Simulation summary

Within SevenNet-l3i5 (machine-learned potential), Al_Ni (next to 3 Au, 1 Cu, 6 Ni and 4 Sn) in Ni4AuCuSn2 [R-3m, #166] (1 in 16) is found to have a substitution energy E_sub of 0.2 eV.
Neutral Sc_i in NaBa6Sc [P-6m2, #187] (24-atom cell, from the pure elements) was studied in DFT (PBE), where its formation enthalpy equals 1.3 eV.